{"formula": "a-Al2O3 (7.2 OH/nm²)", "case": "C atom (bonded to 3 H and N; one of 8 alike) of intact adsorbed Zr(NMe2)4, adsorbate coverage of 0.45 per nm²", "xc": "r²SCAN on r²SCAN+rVV10 geometries", "remark": "one small patch, and a learned potential made the glass; the surface is metastable, as it has a lower form; at best metastable, as a reacted form is lower", "Bader charge of C (ground state) [e]": 0.31, "Bader charge of C (with the core hole, counting its charge) [e]": -0.79, "adsorbate's gain of Bader electrons with the core hole (which overstates the charge transfer)": 0.10, "range of the initial-state C 1s shifts over the like atoms (highest less lowest) [eV]": 0.55}